compound, symmetry, system, method, remark, result
Ba2HoNbO6, "Fm-3m, no. 225", -, DFT-HSE06, -, maximum local spin moment 3.936 Bohr magnetons
CuAlTe2, -, "neutral Cu vacancy in a sheet, 36-atom cell", HSEsol, "doubtful: the run may have ended in a false, metastable or unconverged electronic or spin state", valence band maximum below the vacuum level 5.12 eV